{"formula": "Mg3Cd5S8", "sg": "Pm", "xc": "DFT-LDA", "mean distance from Cd to its 4 nearest neighbours [Å]": 2.495}
{"formula": "MgCd2In2SiO8", "sg": "Cm", "xc": "GGA-PBE", "mean distance from Cd to its 4 nearest neighbours [Å]": 2.233, "mean distance from Mg to its 4 nearest neighbours [Å]": 2.009}
{"formula": "ZnCd2Hg3S3Te3", "sg": "Cm", "xc": "r2SCAN meta-GGA", "mean distance from Cd to its 4 nearest neighbours [Å]": 2.720, "mean distance from Zn to its 4 nearest neighbours [Å]": 2.544}
{"formula": "Ba3CdInSb4", "sg": "Cm", "xc": "GGA-PBE", "mean distance from Cd to its 4 nearest neighbours [Å]": 3.001, "mean distance from In to its 4 nearest neighbours [Å]": 2.984}
{"formula": "Zn2CdSn3O6", "sg": "Cm", "xc": "GGA-PBEsol", "mean distance from Cd to its 4 nearest neighbours [Å]": 2.265, "mean distance from Zn to its 4 nearest neighbours [Å]": 2.097}